antipolar orthorhombic (Pbca) Hf0.5Zr0.5O2, clamped to the polar phase's (011) plane at +1% biaxial strain, in its own lowest orientation, one quasi-random Hf16Zr16O64 cell / r2SCAN (remark: not checked against measurements) / film energy relative to the polar orthorhombic phase (Pca2_1) film: -6.6 meV per formula unit
Gd:HfO₂ in the antipolar Pbca phase, 6.25 cation% Gd, with compensating V_O on 1.56% of O sites, epitaxial constraint: polar phase (001), biaxial strain +1%, orientation of lowest energy for this phase, 1 SQS, Hf₃₀Gd₂O₆₃ / r2SCAN (remark: not checked against measurements) / film energy relative to the polar orthorhombic phase (Pca2_1) film: -14.8 meV per formula unit